With r2SCAN+rVV10, we obtain for LaIrI [P-3m1] a La 5d PDOS per atom integrated over occupied states of 1.9, a centre of gravity of the occupied La 5d states with respect to the Fermi energy of -3.14 eV, a La 4f PDOS per atom integrated over occupied states of 0.2, a centre of gravity of the occupied La 4f states with respect to the Fermi energy of -2.13 eV, an Ir 5d PDOS per atom integrated over occupied states of 8.0 and a centre of gravity of the occupied Ir 5d states with respect to the Fermi energy of -2.80 eV. With r2SCAN+U, we obtain for Tl2U3WO12 [P-1] a Tl 6s PDOS per atom integrated over occupied states of 1.9, a DOS-weighted average of E − E_VBM over occupied Tl 6s states of -3.79 eV, a Tl 6p PDOS per atom integrated over occupied states of 0.4, a DOS-weighted average of E − E_VBM over occupied Tl 6p states of -3.12 eV, a U 6d PDOS per atom integrated over occupied states of 1.6 and a DOS-weighted average of E − E_VBM over occupied U 6d states of -4.01 eV. With r2SCAN, we obtain for Ag2InTeSe4 [I-4m2] an Ag 4d PDOS per atom integrated over occupied states of 9.8, a centre of gravity of the occupied Ag 4d states with respect to the Fermi energy of -3.91 eV, an In 5s PDOS per atom integrated over occupied states of 1.2, a centre of gravity of the occupied In 5s states with respect to the Fermi energy of -5.64 eV, an In 5p PDOS per atom integrated over occupied states of 1.5 and a Te 5s PDOS per atom integrated over occupied states of 1.9. With r2SCAN+rVV10, we obtain for C10H15ClN4O4 [P21] a N 2p PDOS per atom integrated over occupied states of 2.9, a DOS-weighted average of E − E_VBM over occupied N 2p states of -5.69 eV, a Cl 3p PDOS per atom integrated over occupied states of 5.1 and a DOS-weighted average of E − E_VBM over occupied Cl 3p states of -3.15 eV. Calculations on L10 TiGa with r2SCAN yield a Ti 3d PDOS per atom integrated over occupied states of 3.0, a centre of gravity of the occupied Ti 3d states with respect to the Fermi energy of -1.49 eV, a Ga 4s PDOS per atom integrated over occupied states of 1.1, a centre of gravity of the occupied Ga 4s states with respect to the Fermi energy of -7.01 eV, a Ga 4p PDOS per atom integrated over occupied states of 2.4 and a centre of gravity of the occupied Ga 4p states with respect to the Fermi energy of -3.26 eV. With r2SCAN, we obtain for Y8C3Te2 [P-1] an Y 4d PDOS per atom integrated over occupied states of 2.0, a C 2p PDOS per atom integrated over occupied states of 3.4, a centre of gravity of the occupied C 2p states with respect to the Fermi energy of -2.30 eV, a Te 5s PDOS per atom integrated over occupied states of 1.6, a centre of gravity of the occupied Te 5s states with respect to the Fermi energy of -12.47 eV and a Te 5p PDOS per atom integrated over occupied states of 4.5. With r2SCAN+rVV10, we obtain for Sr2InTeSe5 [Cmc21] a Se 4p PDOS per atom integrated over occupied states of 4.8 and a centre of gravity of the occupied Se 4p states with respect to the Fermi energy of -3.01 eV. Calculations on NpSnBr6 [P-31c] with r2SCAN+U yield a Br 4p PDOS per atom integrated over occupied states of 5.3 and a DOS-weighted average of E − E_VBM over occupied Br 4p states of -2.18 eV. Calculations on KFeIrO6 [C2] with r2SCAN+U yield an O 2p PDOS per atom integrated over occupied states of 4.8 and a DOS-weighted average of E − E_VBM over occupied O 2p states of -3.08 eV. Calculations on LiCuZrSeS2 [Cmcm] with r2SCAN yield a Cu 3d PDOS per atom integrated over occupied states of 9.6, a DOS-weighted average of E − E_VBM over occupied Cu 3d states of -2.94 eV, a Zr 4d PDOS per atom integrated over occupied states of 2.7, a Se 4p PDOS per atom integrated over occupied states of 4.8, a DOS-weighted average of E − E_VBM over occupied Se 4p states of -3.42 eV and a S 3p PDOS per atom integrated over occupied states of 4.8. With r2SCAN, we obtain for KNaV2O6 [C2/c] a K 3p PDOS per atom integrated over occupied states of 6.0, a DOS-weighted average of E − E_VBM over occupied K 3p states of -10.63 eV, a V 3d PDOS per atom integrated over occupied states of 3.0, a DOS-weighted average of E − E_VBM over occupied V 3d states of -2.73 eV, an O 2p PDOS per atom integrated over occupied states of 4.8 and a DOS-weighted average of E − E_VBM over occupied O 2p states of -1.71 eV. Calculations on LaCH [C2/m] with r2SCAN yield a H 1s PDOS per atom integrated over occupied states of 1.2 and a centre of gravity of the occupied H 1s states with respect to the Fermi energy of -3.87 eV. Calculations on KAgHg2Cl8 [P-1] with r2SCAN+rVV10 yield a K 3p PDOS per atom integrated over occupied states of 6.0, a DOS-weighted average of E − E_VBM over occupied K 3p states of -11.34 eV, an Ag 4d PDOS per atom integrated over occupied states of 9.3, a DOS-weighted average of E − E_VBM over occupied Ag 4d states of -3.83 eV, a Hg 5d PDOS per atom integrated over occupied states of 9.9 and a DOS-weighted average of E − E_VBM over occupied Hg 5d states of -5.29 eV. With r2SCAN, we obtain for Tb2Ni2In [P4/mbm] a Tb 5d PDOS per atom integrated over occupied states of 2.3, a centre of gravity of the occupied Tb 5d states with respect to the Fermi energy of -2.23 eV, a Ni 3d PDOS per atom integrated over occupied states of 8.9, a centre of gravity of the occupied Ni 3d states with respect to the Fermi energy of -1.75 eV, an In 5s PDOS per atom integrated over occupied states of 1.2 and a centre of gravity of the occupied In 5s states with respect to the Fermi energy of -5.95 eV. Calculations on TiCo6Sn6 [P6/mmm] with r2SCAN yield a Sn 5p PDOS per atom integrated over occupied states of 2.9 and a centre of gravity of the occupied Sn 5p states with respect to the Fermi energy of -4.08 eV. Calculations on K4Sr2TiAs4 [Cc] with r2SCAN+rVV10 yield a K 3p PDOS per atom integrated over occupied states of 6.0, a DOS-weighted average of E − E_VBM over occupied K 3p states of -14.24 eV, a Ti 3d PDOS per atom integrated over occupied states of 2.7, a DOS-weighted average of E − E_VBM over occupied Ti 3d states of -1.10 eV, an As 4s PDOS per atom integrated over occupied states of 1.7 and a DOS-weighted average of E − E_VBM over occupied As 4s states of -9.08 eV. Calculations on Ba2Pt3AuSb4 [P-4m2] with r2SCAN+rVV10 yield a Sb 5s PDOS per atom integrated over occupied states of 1.7, a centre of gravity of the occupied Sb 5s states with respect to the Fermi energy of -9.69 eV, a Sb 5p PDOS per atom integrated over occupied states of 3.7 and a centre of gravity of the occupied Sb 5p states with respect to the Fermi energy of -3.58 eV. With r2SCAN, we obtain for Hg9(AsO4)4 [R3c] a Hg 5d PDOS per atom integrated over occupied states of 9.9, a DOS-weighted average of E − E_VBM over occupied Hg 5d states of -5.27 eV, an As 4s PDOS per atom integrated over occupied states of 0.5, a DOS-weighted average of E − E_VBM over occupied As 4s states of -8.59 eV, an As 4p PDOS per atom integrated over occupied states of 1.2 and a DOS-weighted average of E − E_VBM over occupied As 4p states of -4.60 eV. Calculations on CaGeS2 [Pmn21] with r2SCAN yield a Ge 4s PDOS per atom integrated over occupied states of 1.9, a DOS-weighted average of E − E_VBM over occupied Ge 4s states of -6.67 eV, a Ge 4p PDOS per atom integrated over occupied states of 1.8, a S 3p PDOS per atom integrated over occupied states of 4.9 and a DOS-weighted average of E − E_VBM over occupied S 3p states of -2.92 eV. Calculations on Mn2(PO4)Cl [Pna21] with r2SCAN+U yield a Mn 3d PDOS per atom integrated over occupied states of 5.2, a DOS-weighted average of E − E_VBM over occupied Mn 3d states of -2.18 eV, a P 3p PDOS per atom integrated over occupied states of 1.0, a DOS-weighted average of E − E_VBM over occupied P 3p states of -6.09 eV, an O 2p PDOS per atom integrated over occupied states of 5.1 and a DOS-weighted average of E − E_VBM over occupied O 2p states of -3.88 eV. With r2SCAN+U, we obtain for RbInUCl6 [P-31c] a U 5f PDOS per atom integrated over occupied states of 2.7, a DOS-weighted average of E − E_VBM over occupied U 5f states of -1.00 eV, a Cl 3p PDOS per atom integrated over occupied states of 5.4 and a DOS-weighted average of E − E_VBM over occupied Cl 3p states of -2.67 eV. Calculations on La2(C3H2O6)3·6H2O [R32] with r2SCAN+rVV10 yield a C 2p PDOS per atom integrated over occupied states of 1.8, a DOS-weighted average of E − E_VBM over occupied C 2p states of -6.04 eV, an O 2p PDOS per atom integrated over occupied states of 4.7 and a DOS-weighted average of E − E_VBM over occupied O 2p states of -3.49 eV. With r2SCAN, we obtain for RbCuCoSe3 [P21/m] a Se 4p PDOS per atom integrated over occupied states of 4.7 and a centre of gravity of the occupied Se 4p states with respect to the Fermi energy of -3.15 eV. Calculations on Ca2Ni4GaGe3 [P-4m2] with r2SCAN yield a Ni 3d PDOS per atom integrated over occupied states of 8.9, a centre of gravity of the occupied Ni 3d states with respect to the Fermi energy of -2.00 eV, a Ga 4s PDOS per atom integrated over occupied states of 1.3, a centre of gravity of the occupied Ga 4s states with respect to the Fermi energy of -6.59 eV, a Ga 4p PDOS per atom integrated over occupied states of 2.5 and a centre of gravity of the occupied Ga 4p states with respect to the Fermi energy of -3.33 eV.